Calculated properties

PBEsol predicts that ZrSiO4 in I41/amd has a static dielectric constant κ of 12.8. Experimentally, it has a static permittivity of 12 (zircon, ceramic, approximate value).
rev-vdW-DF2 predicts that Hf₂SnC MAX phase has an atomic volume of 17.2 A^3/atom.